First-principles data

[PBE0-D3(BJ)] gas-phase reaction Ag(dmap) → Ag + dmap, dmap: 1-dimethylamino-2-propoxo (remark: not checked against measurements): bond dissociation enthalpy at 298 K = 186.9 kJ/mol, reaction entropy at 298 K and 1 bar = 137 J/(mol K)
[ωB97X-D3(BJ)] gas-phase insertion pathway from WBr5 + SiH2 to W(SiH2Br)Br4: W-Br distance (reacting bond in the first reactant) = 2.39 Å, W-Br Mayer bond order (reacting bond in the first reactant) = 1.20, Hirshfeld charge on the W in the first reactant = 0.39 e